With DFT-PBEsol, we obtain for cubic Re₃Al (Pm3̄n, cubic) a V/N of 14 Å^3/atom.
With r2SCAN+rVV10, we obtain for monoclinic Ru₃Se₅F₂ (Cm, monoclinic) a V/N of 17 Å^3/atom.
With r2SCAN+rVV10, we obtain for hexagonal YCr₂As₃ (P6₃/mcm, hexagonal) a V/N of 19 Å^3/atom.
Calculations on hexagonal RhO(CO₂)₂ (P6₃/mmc, hexagonal) with r2SCAN+rVV10 yield a V/N of 16 Å^3/atom.
With r2SCAN+U, we obtain for monoclinic NiFeHfO₅ (P2₁/c, monoclinic) a V/N of 11 Å^3/atom.
Calculations on monoclinic Li₂IrTeSe₅ (P2₁/c, monoclinic) with DFT-HSE06 yield a V/N of 22 Å^3/atom.
Calculations on orthorhombic Pd₅Te₃ (Pmmn, orthorhombic) with r2SCAN+rVV10 yield a V/N of 20 Å^3/atom.
Calculations on orthorhombic Zn₃VO₅ (Pca2₁, orthorhombic) with r2SCAN+U yield a V/N of 11 Å^3/atom.